DFT results

Crystal; Symmetry; Case; Functional; Result; experiment
AuIrF₈; C2/m, monoclinic; -; GGA-PBE; theoretical E_g^dir 0.32 eV; -
KCuCdS₂; I4̄m2, tetragonal; -; r2SCAN meta-GGA; E_form -0.8 eV/atom; -
jeppeite (potassium hexatitanate); -; -; r²SCAN+rVV10; theoretical E_gap 3.3 eV; band gap = 3.5 eV (powder)
RuPtAl₂; P4/mmm, tetragonal; -; r2SCAN meta-GGA; volume per atom 14 Å3/atom; -
PClF2; P-1; -; r²SCAN+D4; magnetic moment 0.0 Bohr magnetons per atom; -
LuBC₂; Pbam, orthorhombic; -; r2SCAN meta-GGA; "ρ 9.04 g/cm3; formation energy ΔE_cp relative to the most competing phases 283 meV/atom; E_coh per atom 6.64 eV/atom; D(E_F) 0.17 per eV per atom"; -
LiCoSCl; I212121; -; r2SCAN meta-GGA; "ρ 2.76 g/cm3; E_coh per atom 3.71 eV/atom"; -
NaVWO6; P3; compare: mixture; GGA-PBE; "V_atom (PBE) 13.18 Å3/atom; GGA-PBE formation energy E_form -2.205 eV/atom"; -